{"formula": "hydroxylated anatase TiO2(001) with a terminal OH coverage of 4.7 per nm², in which 3.1 OH per nm² have been replaced by Cl", "case": "1.28 nm² cell", "xc": "r2SCAN+rVV10", "remark": "from a provisional projection", "arithmetic mean of the Cl-Ti ICOHP over added Cl atoms bonded to 1 Ti [eV]": -4.41, "mean Cl-Ti bond order (ICOBI) for added Cl bonded to 1 Ti": 0.90}